DFT results

r²SCAN run on V3N2 (P63/mmc) (remark: the magnetic order is undecided) finished: net magnetization = 0.00 μ_B/atom
r2SCAN+rVV10 run on Hf3SiO8 (I-42m, No. 121) finished: net magnetization = 0.00 μ_B/atom
r²SCAN run on Hf24ZrGe7O64 (P-42m, No. 111) finished: net magnetization = 0.00 μ_B/atom
r²SCAN run on Mn3Ir5 (Cmmm, No. 65) finished: net magnetization = 0.26 μ_B/atom
r²SCAN run on FeGa4 (Im-3m, No. 229) finished: net magnetization = 0.37 μ_B/atom
r2SCAN+U run on Cu15Mg8GeO32 (C2/m) (remark: the magnetic order is undecided) finished: net magnetization = 0.02 μ_B/atom
HSEsol run on double perovskite Ba2CaTeO6 finished: net magnetization = 0.00 μ_B/atom
r2SCAN+U run on BaSm2CoO5 (Immm, No. 71) (remark: 4f moments left out) finished: net magnetization = 0.00 μ_B/atom
r²SCAN run on GdNi2Sn (Fm-3m, No. 225) (remark: the magnetic order is undecided) finished: net magnetization = 0.00 μ_B/atom
r2SCAN+U run on Na8Li9Fe4O16 (P1) finished: net magnetization = 0.00 μ_B/atom
r2SCANh run on Ag8Ge4TeSe4S7 (P1) finished: net magnetization = 0.00 μ_B/atom
r²SCAN run on YNiPb (Pnma, No. 62) finished: net magnetization = 0.00 μ_B/atom
r²SCAN run on Zr2Nb2Rh (I4/mmm) finished: net magnetization = 0.00 μ_B/atom
r²SCAN run on Mg2Hg3Se5 (I-4m2) finished: net magnetization = 0.00 μ_B/atom
r²SCAN run on Zn18NiW17N36 (P3m1, No. 156) finished: net magnetization = 0.00 μ_B/atom
r²SCAN run on Co8Ni23Os (P4/mmm) finished: net magnetization = 1.03 μ_B/atom
r²SCAN run on Lu2(HPO3)3 (Pnma, No. 62) finished: net magnetization = 0.00 μ_B/atom
HSE06+D3 run on Cu2In2Te3S (C2, No. 5) finished: net magnetization = 0.00 μ_B/atom
r2SCANh run on Ag8BiCd16Al7S32 (I-42m) finished: net magnetization = 0.00 μ_B/atom
r²SCAN run on Li6Ca3Sn5 (Immm) finished: net magnetization = 0.00 μ_B/atom
r²SCAN run on ordered W0.8125Mo0.1875 (Amm2, No. 38) finished: net magnetization = 0.00 μ_B/atom
r2SCANh run on luzonite-type In0.25Ga0.75N finished: net magnetization = 0.00 μ_B/atom
vdW-DF-cx run on tsumoite (bismuth monotelluride) finished: net magnetization = 0.00 μ_B/atom
r2SCAN+rVV10 run on HgIn4As4Se (R3m, No. 160) finished: net magnetization = 0.00 μ_B/atom